Simulation summary

Sb4Se3SI4 in Pm by PBE+D3(BJ) → mean separation ⟨d⟩ between selenium and its 3 closest neighbors 2.747 Å, mean separation ⟨d⟩ between sulfur and its 3 closest neighbors 2.637 Å